At the r2SCAN+rVV10 level, the band of the O-H stretch of weakly hydrogen-bonded OH bonded to Si (the higher in wavenumber of 2 such; 3 modes per cell) at the reacting site before the step O-H* + MoCl5 → O-MoCl4* + HCl on α-cristobalite SiO2(101) with 4.9 single silanols per nm² (1.6 nm² cell) (remark: such values missed their lab check in r2SCAN+rVV10) shows a harmonic wavenumber (intensity-weighted mean) of 3772 cm-1 and a harmonic wavenumber with D in place of H of 2747 cm-1.